Simulation summary

Task: estimate the PBEsol result for La$_{2}$GaSn (Amm2).
Answer: formation energy per atom -0.72 eV per atom

Q: What does PBEsol give for ScAlGe (P-62m)?
A: The formation energy per atom is -0.59 eV per atom.